Computed values

1. c-SrTiO3:Y (Pm-3m) with Y_Sr on 6.25% of Sr sites, 1.0×10²¹ cm⁻³, periodically doped with neutral impurities, r2SCAN cell parameters from before doping, excluding SOC: HSE06 on r²SCAN geometries (remark: this method missed its lab check; forms that distort the whole host were lower) Drude effective mass of the dopant-free host with as many conduction electrons, modelled with rigid bands 0.692 m_e, unscreened plasmon energy of the undoped host at matched electron density in the rigid-band approximation (RBA) 1.45 eV